Calculated properties

Crystal & Case & Functional & Remark & X-ray absorption cross-section σ at O K-edge peak 1 of 4 [Mb] & Peak absorption cross section at the oxygen K edge (2nd peak out of 4) [Mb] & O K-edge XANES peak cross-section (peak 3 of 4) [Mb] & O K-edge NEXAFS peak height (absolute cross section, 4th of 4 peaks) [Mb] \\
\hline
amorphous In-Zn oxide (In:Zn = 1:1) & O atom (neighbours Zn at 1.90 Å (which has 4 O), Zn at 1.91 Å (4 O), Zn at 1.94 Å (4 O), Zn at 2.36 Å (5 O)), defect-free, quenched sample 5, 1 eV broadening, energy scale calibrated to ZnO's measured peak & r2SCAN with half a core hole & not checked against measurements; a learned potential made the glass & 1.20 & 0.86 & 0.66 & 0.57 \\
amorphous InGaZnO$_4$ cooled from the melt at 3 K/ps & O atom (neighbours Zn at 2.03 Å (which has 5 O), In at 2.11 Å (5 O), In at 2.19 Å (6 O), Zn at 2.21 Å (5 O)), sample 5, generated by quenching, no defect introduced, smeared by 1 eV, energy axis anchored to the peak position measured for ZnO & r2SCAN with a full core hole & not checked against measurements; a learned potential made the glass & 0.99 & 0.59 & 0.92 & 0.33 \\